Computed values

| compound | space group | functional | density of states N(E) averaged over approximately E$_{F}$ ± 0.2 eV [states/eV per atom] |
|---|---|---|---|
| LaTa$_{2}$Fe$_{3}$ | #123 | DFT-LDA | 0.850 |